At the hybrid DFT (HSE06) level, CuHg₂GaSe₄ (Ama2) (remark: doubtful: it includes the strain energy of another functional's geometry) shows a relative energy vs. I-4 ordering of 7.278 meV/atom.

According to DFT-PBEsol, MgHgSi2As4 (Ama2) has a relative energy vs. I-4 ordering of 85.30 meV/atom.

At the DFT (r2SCAN) level, Cu₂CdSnSe₄ (Fmm2) shows a relative energy vs. I-4 ordering of -4.008 meV/atom.

According to BEEF-vdW, CuHg₂GaS₄ (Ama2) (remark: doubtful: it includes the strain energy of another functional's geometry) has a relative energy vs. I-4 ordering of 13.33 meV/atom.

At the DFT (r2SCAN) level, BeZnGe₂N₄ (Aem2) shows a relative energy vs. I-4 ordering of 51.96 meV/atom.

At the TM level, BeCu2GeS4 (Fmm2) (remark: doubtful: it includes the strain energy of another functional's geometry) shows a relative energy vs. I-4 ordering of 29.19 meV/atom.

According to mBEEF, AgCuHgGeSe₄ (Aem2) (remark: doubtful: it includes the strain energy of another functional's geometry) has a relative energy vs. I-4 ordering of 44.83 meV/atom.

At the DFT (r2SCAN) level, CuAgAl₂Te₄ (Ama2) shows a relative energy vs. I-4 ordering of 65.53 meV/atom.

At the hybrid DFT (HSE06) level, K2Au4AsP (P1) (remark: doubtful: it includes the strain energy of another functional's geometry) shows a relative energy vs. I-4 ordering of 1.646 meV/atom.

At the DFT (r2SCAN) level, Li₂ZnGeS₄ (Ama2) (remark: doubtful: it includes the strain energy of another functional's geometry) shows a relative energy vs. I-4 ordering of 16.62 meV/atom.

At the hybrid DFT (HSE06) level, LiCuAlGaSe₄ (Ama2) (remark: doubtful: it includes the strain energy of another functional's geometry) shows a relative energy vs. I-4 ordering of 1.887 meV/atom.

At the rSCAN level, CdHgZn2S4 (Ama2) (remark: doubtful: it includes the strain energy of another functional's geometry) shows a relative energy vs. I-4 ordering of 13.24 meV/atom.